Computed values

Compound & Space group & Method & Result \\
\hline
Co$_4$Si & I4/m, tetragonal & DFT-PBEsol & volume 10 Å³/atom \\
CsKLi$_2$Se$_4$Zr & P2, monoclinic & DFT (LDA) & calculated band gap 2.4 eV \\
KSbSr & P4/nmm, tetragonal & PET-OMat-S (machine-learned potential) & formation energy -0.7 eV/atom \\
Al$_3$Ge$_2$Mg$_3$Pd & P$\bar{6}$2m, hexagonal & PET-MAD-S 1.6 (machine-learned potential) & volume 18 Å³/atom \\